Computed values

Compound, Space group, Theory, Result
monoclinic Cs2Hg2UBr6, #12, r2SCAN+rVV10, mercury electric field gradient (V_zz) 8.10 ×10²¹ V/m²; electric field gradient asymmetry η at the mercury nucleus 0.07
monoclinic Sr3IrC4, #12, r2SCAN, iridium electric field gradient (V_zz) -70.3 ×10²¹ V/m²; electric field gradient asymmetry η at the iridium nucleus 0.19; unsigned quadrupole coupling constant (QCC) of Ir 1387 MHz; highest-frequency Ir NQR line 698 MHz
tetragonal Y5SnSi2, #140, r2SCAN, tin electric field gradient (V_zz) 0.02 ×10²¹ V/m²; silicon electric field gradient (V_zz) 2.21 ×10²¹ V/m²; electric field gradient asymmetry η at the silicon nucleus 0.44
monoclinic Pd8Pt2Al, #12, r2SCAN, platinum electric field gradient (V_zz) -4.54 ×10²¹ V/m²; electric field gradient asymmetry η at the platinum nucleus 0.05
tetragonal Rh2IrInB, #123, r2SCAN, boron electric field gradient (V_zz) -0.35 ×10²¹ V/m²
Co3Ni2Ir2, C2/m, r2SCAN, iridium electric field gradient (V_zz) -6.74 ×10²¹ V/m²; electric field gradient asymmetry η at the iridium nucleus 0.87
hexagonal La6RuSn2, #189, r2SCAN, ruthenium electric field gradient (V_zz) 2.28 ×10²¹ V/m²; electric field gradient asymmetry η at the ruthenium nucleus 0.00; unsigned quadrupole coupling constant (QCC) of Ru 25.4 MHz; highest-frequency Ru NQR line 7.62 MHz; tin electric field gradient (V_zz) -1.66 ×10²¹ V/m²; electric field gradient asymmetry η at the tin nucleus 0.00
tetragonal Zr2AuAl, #123, r2SCAN, gold electric field gradient (V_zz) -13.7 ×10²¹ V/m²; electric field gradient asymmetry η at the gold nucleus 0.00
hexagonal Y3Sc3IrTe2, #189, r2SCAN, iridium electric field gradient (V_zz) 17.2 ×10²¹ V/m²; electric field gradient asymmetry η at the iridium nucleus 0.00; unsigned quadrupole coupling constant (QCC) of Ir 340 MHz; highest-frequency Ir NQR line 170 MHz
AgAu, I41/amd, r2SCAN, gold electric field gradient (V_zz) -2.19 ×10²¹ V/m²; electric field gradient asymmetry η at the gold nucleus 0.00; unsigned quadrupole coupling constant (QCC) of Au 28.9 MHz; highest-frequency Au NQR line 14.5 MHz
monoclinic LaPtSn3, #11, r2SCAN, platinum electric field gradient (V_zz) 12.6 ×10²¹ V/m²; electric field gradient asymmetry η at the platinum nucleus 0.88
La5Sc4Au4, I4/m, r2SCAN, scandium electric field gradient (V_zz) 1.56 ×10²¹ V/m²; electric field gradient asymmetry η at the scandium nucleus 0.06; unsigned quadrupole coupling constant (QCC) of Sc 8.29 MHz; highest-frequency Sc NQR line 1.78 MHz; gold electric field gradient (V_zz) 24.8 ×10²¹ V/m²; electric field gradient asymmetry η at the gold nucleus 0.94